First-principles data

Formula; Space group; Case; Theory; Remark; Result
p(2×2)-reconstructed Si(100) slab (initially adsorbate-free, tilted dimers) with F added at a surface density of 1.7 nm⁻²; -; recoil ejection of F from the surface, T = 0 K, cell area A = 1.18 nm², outward recoil ⊥ surface, outermost F bound to 1 surface Si; RPBE on r2SCAN geometries; the same calculation in r2SCAN missed its lab check on differences between elements' cohesive energies; energy to remove a neutral F atom to infinity without relaxation 5.51 eV
proton bound to O at the head-to-tail 90° domain wall on (101) in tetragonal PbTiO3; -; +1 charge state, defect on the (0.5, 0.5, 0) site of the nonpolar parent phase's unit cell, one defect for every 89 Å² of wall; PBEsol on r2SCAN+rVV10 geometries; "not checked against measurements; a lower bound"; domain-wall propagation barrier in the absence of the defect, at equal wall area 0.047 eV
amorphous 4:1:1 indium-gallium-zinc oxide; -; "O atom (of a hydroxyl; neighbours Zn at 2.08 Å (which has 4 O), In at 2.17 Å (5 O), In at 2.31 Å (5 O); H at 1.009 Å; 1.01 Å from the defect) at interstitial H (charge +1; as a hydroxyl; nearest metals Zn at 2.4 Å, In at 2.5 Å, In at 2.6 Å, In at 2.7 Å and In at 2.7 Å)"; LAK ΔSCF on r2SCAN geometries; "a learned potential made the glass; without the cell's charged background, about 0.2 eV higher per unit of positive charge"; O 1s BE shift vs. mean O BE of the defect-free film 1.31 eV
gas-phase reaction MoMeF5 → MoF5 + Me; -; -; PBE0-D3(BJ); -; "bond-breaking enthalpy at 298 K 106.5 kJ mol⁻¹; ΔrS(298 K, 1 bar) 178 J/(mol K)"
SiH3CH2CHCH2 adsorbed on the (010) surface of NiSi with mixed Ni/Si termination (lattice parameters b < a < c); -; -; detailed balance with unit sticking on r2SCAN+rVV10//rev-vdW-DF2; the same calculation in rev-vdW-DF2 missed its lab check on binding energies; "log10(k_des/s⁻¹) at 200 °C -13.9; log10(k_des/s⁻¹) at 300 °C -8.0; log10(k_des/s⁻¹) at 400 °C -3.8"
isolated system of one neutral cobalt atom and one neutral nickel atom; -; lowest-energy electronic solution found; scalar-relativistic r2SCAN; -; energy of the highest occupied orbital at an internuclear distance of 2 Å -3.43 eV
fcc Ir(111) junction with an Cl areal density of 3.5 × 10¹⁸ m⁻² between the two Ir leads; -; layers listed bottom-up, with close-packed rows aligned and the two leads in twin orientation; DFT-r2SCAN; "this method missed its lab check; an idealized interface; it has moments that may be an artifact"; work of separation W_sep at the weakest plane 2.81 J m-2
AlN; P63mc; recoiling N atom, wurtzite structure, bonded to 4 Al, 192-atom cell at 0 K, kicked about 3° off [000-1], 3° from pointing at a bonded neighbour, on a line that passes 0.1 Å from the Al atom 1.9 Å ahead, one trajectory after a recoil of 117 eV; RPBE on r2SCAN geometries; not checked against measurements; stored energy E_stored of the displacement damage after structural relaxation 11.70 eV
B/Gd co-substituted wurtzite AlN with cation-site fractions of 12.5% B and 12.5% Gd; -; no applied stress, one SQS realization with cell contents Al36B6Gd6N48; DFT-HSE06; -; "low-frequency dielectric constant for E ⊥ c, clamped cell 9.89; c-axis static dielectric constant, strain-clamped 11.09"
wurtzite GaN; P6_3mc; tin atom occupying a gallium lattice site, 1×10²⁰ cm⁻³ of defects in the +1 charge state, neglecting phonon-carrier scattering; PBEsol (partly with r2SCAN force constants) + T-matrix and Boltzmann transport; "the same calculation in r2SCAN missed its lab check on dopants that give free carriers; the defect's scattering is probably a little low"; "mean phonon-defect scattering rate at 1 THz (force-constant perturbation only) 0.0059 ns⁻¹; mean phonon-defect scattering rate at 1.5 THz (force-constant perturbation only) 0.036 ns⁻¹; mean phonon-defect scattering rate at 2 THz (force-constant perturbation only) 0.14 ns⁻¹; mean phonon-defect scattering rate at 3 THz (force-constant perturbation only) 0.96 ns⁻¹; mean phonon-defect scattering rate at 4 THz (force-constant perturbation only) 10 ns⁻¹; mean phonon-defect scattering rate at 6 THz (force-constant perturbation only) 8.7 ns⁻¹"
decomposition of adsorbed CH2C(C)CH2 to adsorbed CH2CC and adsorbed CH2 on Al-terminated θ-CuAl2(001); -; -; RPBE//rev-vdW-DF2; "not checked against measurements; the surface itself rearranges"; reaction energy with each species adsorbed separately 0.14 eV
pseudomorphic tantalum on platinum (100); -; 3 ML thick; r2SCAN+rVV10; the program warned about an electronic state; "electron work function 4.99 eV; minimum first-layer–substrate Pt distance 2.79 Å; net atomic charge from Bader analysis, per first-layer atom 0.63 e; surface-layer spin moment per atom, magnitude, from Hirshfeld analysis 0.00 Bohr magnetons; d-band centre of the outermost atomic layer, referenced to the Fermi energy 1.08 eV"